First-principles data

At the r²SCAN level, Ba2Pt3AgSn4 [P-4m2, no. 115] shows a distance between the nearest platinum and tin atoms of 2.70 Å, a distance between the nearest silver and tin atoms of 2.76 Å and a distance between the nearest barium and platinum atoms of 3.58 Å.
According to r²SCAN, CaCu2Si2 [I4/mmm] has a closest Si–Si contact distance of 2.37 Å, a distance between the nearest copper and silicon atoms of 2.39 Å and a distance between the nearest calcium and silicon atoms of 3.10 Å.
At the r²SCAN level, Na3ErTm2S6 [C2/m, no. 12] shows a distance between the nearest thulium and sulfur atoms of 2.71 Å, a distance between the nearest erbium and sulfur atoms of 2.72 Å and a distance between the nearest sodium and sulfur atoms of 2.89 Å.
According to r2SCAN+rVV10, Rb3PrBi2S6 [C2/m] has a distance between the nearest bismuth and sulfur atoms of 2.85 Å, a distance between the nearest praseodymium and sulfur atoms of 2.88 Å and a distance between the nearest rubidium and sulfur atoms of 3.29 Å.
According to r²SCAN, CuAuGa2 [Imm2, no. 44] has a distance between the nearest copper and gallium atoms of 2.52 Å, a closest Ga–Ga contact distance of 2.52 Å and a distance between the nearest gold and gallium atoms of 2.64 Å.
At the r²SCAN level, CaAu2Al2 [I4/mmm, no. 139] shows a distance between the nearest gold and aluminum atoms of 2.57 Å and a distance between the nearest calcium and gold atoms of 3.28 Å.
At the r2SCAN+U level, Rb2FeO4 [Pnma, no. 62] shows a distance between the nearest iron and oxygen atoms of 1.64 Å and a distance between the nearest rubidium and oxygen atoms of 2.84 Å.
According to r2SCAN+rVV10, H2I3 [Fdd2] has a closest H–H contact distance of 0.75 Å and a closest I–I contact distance of 2.97 Å.